According to r2SCAN+U, KCoMn2O6 (P-1) has an energy of formation of -1.76 eV per atom.
In the lab, GeS (Pnma) shows a formation enthalpy of -69 kJ/mol (298 K). At the rev-vdW-DF2 level, orthorhombic GeS (Cmcm, orthorhombic) shows an energy of formation of -0.30 eV per atom.
According to r2SCAN+rVV10, monoclinic Cu2SiTe3 (Cc, monoclinic) has an energy of formation of -0.09 eV per atom.
At the r²SCAN level, monoclinic yttrium thorium boride (YThB5) (Pc, monoclinic) shows an energy of formation of -0.60 eV per atom.
At the GGA-PBEsol level, A15 Nb3Ga shows an energy of formation of -0.21 eV per atom.
At the r²SCAN level, cubic KTaSb2O6 (Pa-3, cubic) shows an energy of formation of -2.12 eV per atom.
At the HSE06 level, PdPtSe2 (P42/m) shows an energy of formation of -0.49 eV per atom.
According to rev-vdW-DF2, trigonal platinum indium selenide (PtInSe3) (P-3m1, trigonal) has an energy of formation of -0.39 eV per atom.
At the r2SCAN+rVV10 level, Ba3PdO4 (Immm) shows an energy of formation of -2.41 eV per atom.
According to r²SCAN, orthorhombic cesium mercury germanide (Cs2HgGe) (Cmcm, orthorhombic) has an energy of formation of -0.26 eV per atom.
At the HSE06 level, monoclinic Cs2I4O11 (P2_1, monoclinic) shows an energy of formation of -0.57 eV per atom.
According to r²SCAN, CeTiN2 (Pnma) has an energy of formation of -1.79 eV per atom.
At the r2SCAN+U level, rhombohedral bismuth molybdenum oxide (Bi7Mo7O30) (R3, rhombohedral) shows an energy of formation of -1.73 eV per atom.
According to r²SCAN, Sc5Se6 (C2/m) has an energy of formation of -1.94 eV per atom.
At the r2SCAN+U level, triclinic calcium cobalt oxide (Ca2Co11O22) (P1, triclinic) shows an energy of formation of -1.27 eV per atom.
According to r2SCAN+rVV10, Ra6BaIr2Te2 (P-3m1) has an energy of formation of -0.68 eV per atom.
At the r2SCAN+rVV10 level, trigonal lithium hafnium sulfide (LiHf3S6) (P-3m1, trigonal) shows an energy of formation of -1.77 eV per atom.
According to r²SCAN, triclinic AlCrP2O2N4 (P-1, triclinic) has an energy of formation of -1.37 eV per atom.
At the r²SCAN level, monoclinic strontium iridium oxide (Sr2Ir3O8) (C2/m, monoclinic) shows an energy of formation of -1.61 eV per atom.
In the lab, AlSb (F-43m) shows a formation enthalpy of -50.2 kJ/mol (cubic, 298 K). According to HSEsol, AlSb (F-43m) has an energy of formation of -0.26 eV per atom.
According to r2SCAN+U, trigonal nickel palladium platinum oxide (Ni3PdPt2O9) (P-3, trigonal) has an energy of formation of -0.90 eV per atom.
According to r2SCAN+U, monoclinic nickel aluminum oxide (NiAlO2) (P2_1/m, monoclinic) has an energy of formation of -2.21 eV per atom.
In the lab, Ni2B (I4/mcm) shows a formation enthalpy of -63.8 kJ/mol (tetragonal, 298 K). At the r²SCAN level, tetragonal nickel boride (Ni2B) (I4/mcm, tetragonal) shows an energy of formation of -0.29 eV per atom.
According to r2SCAN+rVV10, tetragonal CuAuGaAlTe4 (I-4, tetragonal) has an energy of formation of -0.31 eV per atom.